{"compound": "K3PtH5", "space_group": "P4/mbm", "method": "r²SCANh", "calculated widest gap near the Fermi level [eV]": 4.141, "calculated gap between filled and empty levels [eV]": 4.141}
{"compound": "Tl4InI5", "space_group": "Immm", "method": "mBEEF", "calculated band gap [eV]": 2.43}
{"compound": "Ti4NiGe3", "space_group": "I4/mcm", "method": "DFT (PBEsol)", "formation energy [eV/atom]": -0.68}
{"compound": "Ag2HgSnS2Te2", "space_group": "Fmm2", "system": "Cd_Ag defect, sublattice concentration 1/8", "method": "r2SCAN meta-GGA", "lattice constant a [Å]": 8.716, "lattice constant b [Å]": 8.880, "lattice constant c [Å]": 12.21, "mean distance from the doped site to its 4 nearest neighbours [Å]": 2.704, "change in volume per atom [%]": 1.301}
{"compound": "ordered Si0.5Ge0.125Sn0.375", "space_group": "R3", "system": "Sn_Ge (q = 0) defect, 32-atom host supercell", "method": "DFT (PBEsol)", "density of states within about 0.4 eV of the Fermi level [states/eV per atom]": 0.322}
{"compound": "Nb3B4", "space_group": "Immm", "system": "(010) surface, 6.6 Å film", "method": "HSE06 hybrid DFT", "remark": "doubtful: it includes the strain energy of another functional's geometry", "surface energy [J/m2]": 4.07}
{"compound": "MgHgTeSe", "space_group": "Pm", "method": "PET-OMAD-S (machine-learned potential)", "bulk modulus [GPa]": 42}
{"compound": "NiAlS2", "space_group": "I-42d", "system": "(110) face, film thickness 3.7 Å", "method": "DFT-LDA", "density of states within about 0.2 eV of the Fermi level [states/eV per atom]": 0.541, "spin polarisation near the Fermi level [%]": -81.65, "largest spin moment on one atom [μB]": 0.780}
{"compound": "CsRbBr2F2", "space_group": "I4mm", "system": "(100) surface, 8.3 Å film", "method": "r²SCAN+SOC", "electron affinity [eV]": 2.77}
{"compound": "FrYPo2", "space_group": "P63/mmc", "system": "I_Po defect, dopant: I, 25%", "method": "HSE12s", "remark": "doubtful: the moment doesn't fit the electron count, so bands are partly filled on this k-mesh", "calculated widest gap near the Fermi level [eV]": 1.149, "calculated gap between filled and empty levels [eV]": 0.000, "net spin moment of the cell [μB]": 0.556, "largest spin moment on one atom [μB]": 0.256}
{"compound": "lanthanum indate (LaInO3)", "space_group": "P21/m", "system": "v_O (q = 0) defect (site 1 of 3), 30-atom host supercell", "method": "r²SCAN+D3(BJ)-ATM", "calculated widest gap near the Fermi level [eV]": 1.982, "calculated gap between filled and empty levels [eV]": 1.982}
{"compound": "Mg3Pd", "space_group": "P63/mmc", "system": "(11-20) face, film thickness 4.6 Å", "method": "r2SCAN meta-GGA", "mean distance to the nearest neighbour [Å]": 2.659, "distance between the film's outermost nuclei [Å]": 2.942, "shortest distance between two atoms [Å]": 2.562}
{"compound": "Ga5AlAsSb5", "space_group": "Pm", "system": "F_i (q = 0) defect, vs. pure elements, 24 atoms/cell", "method": "r2SCAN meta-GGA", "formation energy [eV]": -2.31}
{"compound": "Pt2B", "space_group": "Pnnm", "system": "(010) face, film thickness 8.4 Å", "method": "DFT (PBEsol)", "surface energy [J/m2]": 2.26}
{"compound": "FrCdP", "space_group": "P4/nmm", "system": "(100) face, film thickness 20.2 Å", "method": "mBEEF", "remark": "doubtful: it includes the strain energy of another functional's geometry", "surface energy [J/m2]": 0.34}
{"compound": "ScAuAg", "system": "thin film exposing the (110) face, around 7 angstroms thick, outermost silver swapped out for palladium", "method": "r2SCAN meta-GGA", "density of states within about 0.2 eV of the Fermi level [states/eV per atom]": 0.631}
{"compound": "WIr8", "space_group": "I4/mmm", "system": "(001) face, film thickness 7.7 Å", "method": "DFT (PBEsol)", "calculated band gap [eV]": 0.00}
{"compound": "NbVCrCo", "space_group": "I4/mmm", "method": "DFT (PBEsol)", "bulk modulus [GPa]": 215}
{"compound": "KBaVF6", "space_group": "P3m1", "method": "r²SCAN+D3(BJ)", "largest spin moment on one atom [μB]": 1.633}
{"compound": "V5Co", "space_group": "Cmmm", "method": "HISS", "density of states within about 0.2 eV of the Fermi level [states/eV per atom]": 0.520}
{"compound": "RbNbAsO5Cl", "space_group": "P4/nmm", "system": "(100) face, film thickness 10.0 Å", "method": "r²SCAN+D3(BJ)-ATM", "surface energy [J/m2]": 0.60}
{"compound": "Pb2CGe", "space_group": "R3m", "system": "(11-20) face, film thickness 4.0 Å", "method": "DFT (PBEsol)", "electron affinity [eV]": 4.00}
{"compound": "Ti4Zr2Co5Rh", "space_group": "I4/mmm", "method": "MACE-MPA-0 (machine-learned potential)", "transverse speed of sound in a polycrystal [km/s]": 2.265, "elastic Debye temperature [K]": 312.6}
{"compound": "MgZnS2", "space_group": "I-42d", "system": "(110) surface, 5.9 Å film", "method": "PET-OMAD-S (machine-learned potential)", "surface energy [J/m2]": 0.58}